| crystal | space group | system | method | remark | result |
|---|---|---|---|---|---|
| WMoSi₄ | P2 | v_W⁰ (site 2 of 3), 36-atom supercell, referenced to the pure elements | DFT (PBE) | - | formation enthalpy 2.24 eV |
| HfZr₃N₄ | Pm3̄m | Ta_Hf, on 1 of 4 sublattice sites | PET-OMat-S (machine-learned potential) | - | energy of substitution 1.76 eV |
| Sn₂GeN₄ | P2₁/m | - | DFT (PBEsol) | - | volume per atom 15.2 Å3/atom |
| (112̄0) AlVC₂ surface | R3m | 9.8 Å thin film | DFT (LDA) | - | EA 4.14 eV |
| MgTaN₂ | - | (110) surface slab, roughly 9 Å in thickness, a {100} face of the cubic parent, outermost magnesium substituted with cadmium | DFT (PBEsol) | - | average DOS within approximately ±0.2 eV of the Fermi level 0.284 states/eV per atom |
| InN | F4̄3m | As_N, on 1 of 16 sublattice sites | DFT (PBE) | - | unit-cell parameter a 5.117 Å; ⟨dNN⟩ (dopant site, 4-fold coordination) 2.532 Å; ΔV_atom/V_atom 3.929 % |
| AlIn₂GaAs₄ | P4̄2m | - | PET-OMAD-S+D3(BJ) (machine-learned potential) | - | maximum zone-centre phonon frequency ω_max of the modelled cell 341.6 1/cm; excess enthalpy over a mechanical mixture of P4̄3m In₃GaAs₄ and P4̄3m Al₃GaAs₄ 6.159 meV/atom |
| L11 CoPt | R-3m | (11-20) surface, 6.7 Å film | DFT (LDA) | - | work function φ 4.92 eV |
| Co2HfSi2 | I4/mmm | under -1.5% of biaxial strain in the (001) plane (on the ordered crystal's own axes) | DFT (PBE) | - | unit-cell parameter a 3.680 Å; cell parameter along the c axis 9.700 Å |
| γ-TiCu | P4/nmm | - | DFT (PBE) | - | average DOS within approximately ±0.2 eV of the Fermi level 0.596 states/eV per atom; avg. Fermi velocity vF 3.818 10⁵ m/s |
| BiSbSe₂Te | R3m | two-dimensional crystal, N = 2 layers | rVV10 | - | CBM effective mass 0.09 m0 |
| SnSSe | Cm | sheet, 2 layers | PBEsol+D3(BJ) | - | calculated direct gap Eg,dir 0.759 eV |
| (0001) WSiGe surface | P3₂12 | 6.7 Å thin film | DFT (PBEsol) | - | γ_surf 1.89 J m⁻² |
| Y3ScGaInN6 | Cm | - | TPSS | doubtful: it includes the strain energy of another functional's geometry | formation energy from the elements -1.17 eV/atom |
| Ti5C2N3 | C2/m | (100) surface, 6.7 Å film | optB88-vdW | doubtful: the k-mesh, or the interpolation on it, may be too coarse | average DOS within approximately ±0.2 eV of the Fermi level 0.313 states/eV per atom |
| (010) ZrVSe₄ surface | Pc | 12.6 Å thin film | DFT (PBEsol) | - | average DOS within approximately ±0.2 eV of the Fermi level 0.421 states/eV per atom; spin polarization P close to the Fermi level 96.41 %; maximum site-projected spin moment 1.406 μ_B |